At the r²SCAN+rVV10 with HSE06 band edges level, SrCuAs (10-12) covered by rubidium azide (112) shows a valence offset (film less substrate) of -4.01 eV and a conduction offset (film less substrate) of 1.02 eV.

At the r²SCAN+rVV10 with HSE06 band edges level, hafnium disulfide (0001) covered by KPrTe2 (0001) (remark: 4f levels left out) shows a valence offset (film less substrate) of 1.62 eV and a conduction offset (film less substrate) of 1.38 eV.

According to r²SCAN+rVV10 with HSE06 band edges, orthorhombic calcium stannate (010) covered by sodium azide (01-12) has a valence offset (film less substrate) of 0.545 eV and a conduction offset (film less substrate) of 1.57 eV.

At the r²SCAN+rVV10 with HSE06 band edges level, silicon (111) covered by chromium triiodide (0001) shows a valence offset (film less substrate) of -0.643 eV and a conduction offset (film less substrate) of -0.279 eV.

According to r²SCAN+rVV10 with HSE06 band edges, potassium selenide (110) covered by zinc selenide (110) has a valence offset (film less substrate) of 0.768 eV and a conduction offset (film less substrate) of 0.149 eV.

At the r²SCAN+rVV10 with HSE06 band edges level, rhombohedral alumina (0001) covered by ε-GaSe (0001) shows a valence offset (film less substrate) of 1.78 eV and a conduction offset (film less substrate) of -4.64 eV.

At the r²SCAN+rVV10 with HSE06 band edges level, SiC2N4 (110) covered by magnesium fluoride (110) shows a valence offset (film less substrate) of -1.56 eV and a conduction offset (film less substrate) of 2.51 eV.

At the r²SCAN+rVV10 with HSE06 band edges level, gallium arsenide (100) covered by lead zirconate (001), coincidence cell 2 shows a valence offset (film less substrate) of -1.98 eV and a conduction offset (film less substrate) of 0.251 eV.

According to r²SCAN+rVV10 with HSE06 band edges, P63/mmc Na3As(0001) on P63mc ZnO(11-20) has a valence offset (film less substrate) of 2.32 eV and a conduction offset (film less substrate) of 0.516 eV.

According to r²SCAN+rVV10 with HSE06 band edges, CZTS (100) covered by CZTSe (100) has a valence offset (film less substrate) of 0.354 eV and a conduction offset (film less substrate) of -0.212 eV.

At the r²SCAN+rVV10 with HSE06 band edges level, barium trisulfide (001) covered by HgCdTe2 (100) [zincblende (110)] shows a valence offset (film less substrate) of 1.46 eV and a conduction offset (film less substrate) of -0.556 eV.

At the r²SCAN+rVV10 with HSE06 band edges level, zinc silicon nitride (010) covered by calcium carbonate (10-14) shows a valence offset (film less substrate) of -1.74 eV and a conduction offset (film less substrate) of 0.511 eV.

According to r²SCAN+rVV10 with HSE06 band edges, lithium iodide (100) covered by bismuth selenide (0001), coincidence cell 2 has a valence offset (film less substrate) of 0.429 eV and a conduction offset (film less substrate) of -4.31 eV.

According to r²SCAN+rVV10 with HSE06 band edges, titanium dioxide (110) [P4_2/mnm] covered by Sm2O2Te (101) (remark: 4f levels left out) has a valence offset (film less substrate) of 2.79 eV and a conduction offset (film less substrate) of 1.44 eV.

According to r²SCAN+rVV10 with HSE06 band edges, hexagonal boron nitride (0001) covered by calcium orthogermanate (100) has a valence offset (film less substrate) of 1.24 eV and a conduction offset (film less substrate) of 1.18 eV.

According to r²SCAN+rVV10 with HSE06 band edges, Ba3GeO (010) covered by cesium zirconium chloride (100) has a valence offset (film less substrate) of -4.57 eV and a conduction offset (film less substrate) of -0.227 eV.

At the r²SCAN+rVV10 with HSE06 band edges level, aluminum phosphide (110) covered by cadmium bromide (0001) [4H polytype], coincidence cell 3 shows a valence offset (film less substrate) of -1.63 eV and a conduction offset (film less substrate) of -0.00366 eV.

According to r²SCAN+rVV10 with HSE06 band edges, indium phosphide (100) covered by calcium hydride chloride (001) has a valence offset (film less substrate) of -2.44 eV and a conduction offset (film less substrate) of 1.10 eV.

As measured, the interface of GaN with TiO2 has a valence band offset of 0.09 eV (GaN's edge is the higher, oxidised Ti film, XPS) and a conduction band offset of 0.34 eV (GaN's edge is the higher, oxidised Ti film, XPS). At the r²SCAN+rVV10 with HSE06 band edges level, titanium dioxide (100) [P4_2/mnm] covered by cubic gallium nitride (100) shows a valence offset (film less substrate) of 0.235 eV and a conduction offset (film less substrate) of -0.135 eV.

At the r²SCAN+rVV10 with HSE06 band edges level, strontium bismuth tantalate (100) covered by La3TaO7 (100) shows a valence offset (film less substrate) of 1.12 eV and a conduction offset (film less substrate) of 2.31 eV.

According to r²SCAN+rVV10 with HSE06 band edges, potassium tantalate (100) covered by CZTS (100) has a valence offset (film less substrate) of 2.65 eV and a conduction offset (film less substrate) of 0.553 eV.

At the r²SCAN+rVV10 with HSE06 band edges level, SrAu2O4 (110) covered by tetragonal germanium dioxide (101) shows a valence offset (film less substrate) of -0.647 eV and a conduction offset (film less substrate) of -0.0257 eV.

According to r²SCAN+rVV10 with HSE06 band edges, germanium (110) covered by RbHoS2 (10-14) (remark: 4f levels left out) has a valence offset (film less substrate) of -2.01 eV and a conduction offset (film less substrate) of 0.478 eV.

According to r²SCAN+rVV10 with HSE06 band edges, aluminum nitride (10-10) covered by CsS (010) has a valence offset (film less substrate) of 1.23 eV and a conduction offset (film less substrate) of -1.71 eV.

According to r²SCAN+rVV10 with HSE06 band edges, Cmc21 Ge2ON2(100) on F-43m SiGe(110), fit 2 has a valence offset (film less substrate) of -2.42 eV and a conduction offset (film less substrate) of 1.03 eV.

At the r²SCAN+rVV10 with HSE06 band edges level, gallium phosphide (110) covered by lithium sulfide (110) shows a valence offset (film less substrate) of -1.71 eV and a conduction offset (film less substrate) of 0.407 eV.

According to r²SCAN+rVV10 with HSE06 band edges, lithium orthotantalate (001) covered by rhombohedral germanium telluride (11-20) has a valence offset (film less substrate) of 4.01 eV and a conduction offset (film less substrate) of -1.44 eV.

According to r²SCAN+rVV10 with HSE06 band edges, copper gallium diselenide (101) covered by NaTmS2 (0001) (remark: 4f levels left out) has a valence offset (film less substrate) of 1.20 eV and a conduction offset (film less substrate) of 3.00 eV.

According to r²SCAN+rVV10 with HSE06 band edges, TiPtSn (100) covered by scandium nitride (100) has a valence offset (film less substrate) of 0.162 eV and a conduction offset (film less substrate) of -0.121 eV.

At the r²SCAN+rVV10 with HSE06 band edges level, cuprous chromite (01-12) covered by digallium pentatelluride (121) shows a valence offset (film less substrate) of 0.626 eV and a conduction offset (film less substrate) of -1.14 eV.

At the r²SCAN+rVV10 with HSE06 band edges level, gallium(II) sulfide (0001) covered by Sr3P2O8 (0001) shows a valence offset (film less substrate) of 0.374 eV and a conduction offset (film less substrate) of 5.63 eV.

At the r²SCAN+rVV10 with HSE06 band edges level, R-3m RbLuS2(10-14) on P-3m1 BaMg2Sb2(10-11) shows a valence offset (film less substrate) of -1.64 eV and a conduction offset (film less substrate) of 0.430 eV.